Computed values

crystal & symmetry & case & theory & remark & isotropic component of the aluminum-27 hyperfine interaction [MHz] & ²⁷Al anisotropic hyperfine constant b (A∥ = a + 2b) [MHz] \\
\hline
alpha-alumina & R$\bar{3}$c, #167 & Al vacancy paired with a Ga substitutional on Al ($\mathrm{V_{Al}}$–$\mathrm{Ga_{Al}}$), charge -1, spin 1, about C1 symmetry, nucleus: Al with 6 O at 1.83 to 1.96 Å, 1.87 Å from the atom with the most spin & DD-PBE0 on HSE06 geometries & the isotropic part lacks core polarization & -12.3 & 0.64 \\
wurtzite aluminum nitride & P6$_3$mc, #186 & N vacancy paired with a Zr substitutional on Al ($\mathrm{V_{N}}$–$\mathrm{Zr_{Al}}$), charge 0, spin 1, about Cs symmetry, nucleus: Al with 4 N at 1.87 to 1.90 Å, 5.31 Å from the atom with the most spin, mean of 2 alike & PBEsol on HSE06 geometries & rough, as it's sensitive to the k-mesh; the isotropic part lacks core polarization & 6.46 & 0.91 \\